First-principles data

Calculations on Cr3IrN (Pm-3m) with DFT (PBEsol) yield a lowest Γ-point phonon frequency excluding acoustic modes (imaginary reported as negative) of -142.3 cm-1.

Calculations on a sheet of W2S3Te with WC yield a hole conductivity effective mass (directional harmonic mean) of 2.929 m_0.

Calculations on Cd5SeTe4 (I-4m2) with DFT (PBEsol) yield a volume of 33 Å^3/atom.

With DFT (PBEsol), we obtain for Li2HgGeS2Se2 (Fmm2) (-2% (001) biaxial strain) a volume of 22 Å^3/atom.

Calculations on GaBiS2 (R-3m) with GAM yield a volume of 27 Å^3/atom.

Calculations on GaAlS2 (P-6m2) with HSE06+D3 yield a volume of 22 Å^3/atom.

With PBEsol+DMFT, we obtain for SrPbHfNbO6 (P4/nmm) a largest persistent d-electron local moment in the paramagnet of 0.386 μ_B, a largest unscreened (instantaneous) d-shell local moment of 1.480 μ_B and a quasiparticle mass renormalization of 1.359.

With PET-OMat-S (machine-learned potential), we obtain for Hg6S5Se (P31m) a ΔE_f of -0.1 eV/atom.

With r2SCAN meta-GGA, we obtain for Ti2NbSiGe5 (C2) a volume of 16 Å^3/atom.

Calculations on Ag4SnSiS2Te4 (Cm) (uniaxially strained by +3.6% along [010], zero transverse strain) with HSE06 hybrid DFT yield an average nearest-neighbor distance ⟨d_NN⟩ of 2.522 Å, a minimum first-shell distance around Si of 2.191 Å and a largest Si–ligand distance in the first coordination shell of 2.497 Å.

Calculations on Cs2BaZn2S4 (C2/m) with SevenNet-0+D3(BJ) (machine-learned potential) yield a lowest Γ-point phonon frequency excluding acoustic modes (imaginary reported as negative) of 42.30 cm-1.

With r2SCAN meta-GGA, we obtain for WPt2Ni2 (C2/m) a DOS within ~0.2 eV of E_F of 0.730 states/eV per atom.

Calculations on MnAuCoGe (F-43m) with DFT-LDA yield a DOS within ~0.2 eV of E_F of 0.900 states/eV per atom, an average Fermi velocity of 3.320 10⁵ m/s, a degree of spin polarisation around E_F of -32.42 % and a maximum local spin moment of 3.215 μ_B.

Calculations on Cd3Hg4S3Se4 (R3m) with DFT-LDA (remark: doubtful: it includes the strain energy of another functional's geometry) yield a ΔE_f of -0.4 eV/atom.

With TM, we obtain for Ba2Ag6In (P-3m1) a volume of 24 Å^3/atom.

Calculations on AgCo3Al4 (P4/mmm) with DFT-LDA yield a calculated VBM–CBM gap of 0.0 eV.

With DFT (PBEsol), we obtain for RbK5As2 (P3m1) a lowest Γ-point phonon frequency excluding acoustic modes (imaginary reported as negative) of 44.03 cm-1.

With DFT (PBEsol), we obtain for Na2LaInSe4 (P2/m) (on the lattice of Na2LaBiSe4) a bulk modulus K of 31 GPa.

With r2SCAN meta-GGA, we obtain for Ni3Si (Pm-3m) (+2% biaxial strain in the (110) plane) a D_calc of 7.938 g/cm³, an average nearest-neighbor distance ⟨d_NN⟩ of 2.418 Å, a minimum first-shell distance around Si of 2.418 Å, a largest Si–ligand distance in the first coordination shell of 2.499 Å and a lattice strain Δd/d_0 of the (110) planes of -1.286 %. As measured, unstrained Ni3Si (cubic, Pm-3m) has a density of 7.9 g/cm³.

With GW (G₀W₀@PBEsol), we obtain for Rb3NbO8 (I-42m) (using the K3NbO8 cell parameters) a calculated VBM–CBM gap of 5.7 eV.

With GAM, we obtain for In4Al2SbAs5 (P3m1) a Hill-averaged shear modulus G_H of 26.02 GPa, a VRH Young's modulus of 64.80 GPa, an elastic stiffness constant C11 of 78.29 GPa, an elastic stiffness constant C12 of 28.35 GPa, an elastic stiffness constant C13 of 18.17 GPa and an elastic stiffness constant C33 of 95.83 GPa.

Calculations on WCo2 (Fd-3m) with EAM (force field) yield a volume of 13 Å^3/atom.

With r2SCAN+SOC, we obtain for zirconium monoboride (ZrB) (Pnma) a DOS within ~0.2 eV of E_F of 0.577 states/eV per atom.

With HSE12, we obtain for SrPdPb3 (I4mm) a lowest Γ-point phonon frequency excluding acoustic modes (imaginary reported as negative) of 36.83 cm-1.

With OFR2, we obtain for NbCo3NiAg (R3m) (at 6 GPa) a net magnetic moment μ of 0.5 μ_B/atom.

Calculations on CdHgTe2 (P4/mmm) with DFT-LDA yield a bulk modulus K of 67 GPa.

With DFT (PBEsol), we obtain for L12 FePd3 a net magnetic moment μ of 1.1 μ_B/atom. Experimentally, it has a saturation moment per atom of 0.975 μB (Cu3Au type (L1_2)).

Calculations on CoRuCu16 (C2/m) with DFT (PBEsol) yield a DOS within ~0.4 eV of E_F of 0.683 states/eV per atom, a degree of spin polarisation around E_F of -29.67 % and a maximum local spin moment of 1.373 μ_B.

Calculations on In2Ga2PAs3 (F-43m) with HSE06 hybrid DFT yield a calculated smallest direct gap of 0.706 eV.

With r2SCAN meta-GGA, we obtain for MoZrTi2O8 (P422) (at 4.5 GPa) a volume of 10 Å^3/atom.

Calculations on KIrSe2 (P-3m1) with SevenNet-0 (machine-learned potential) yield a bulk modulus K of 53 GPa.

Calculations on Cu6TaVTe8 (P-4m2) with MACE-MPA-0 (machine-learned potential) yield a ΔE_f of -0.3 eV/atom.